{"compound": "SrZn2Sb2", "space_group": "P-3m1", "method": "r2SCAN", "elongation of the Wulff shape": 1, "flatness of the equilibrium crystal shape": 1.103, "Wulff area fraction of the main facet family [%]": 80, "surface energy weighted by Wulff facet area fractions [J/m2]": 0.33, "formation energy ΔEf for a 5 nm crystallite [eV per atom]": -0.528, "Wulff shape sphericity Ψ": 0.84}
{"compound": "Sc4RuCu3", "space_group": "P4/mmm", "method": "r2SCAN", "elongation of the Wulff shape": 1, "flatness of the equilibrium crystal shape": 1.104, "surface energy weighted by Wulff facet area fractions [J/m2]": 1.58, "formation energy ΔEf for a 5 nm crystallite [eV per atom]": -0.169, "Wulff shape sphericity Ψ": 0.95}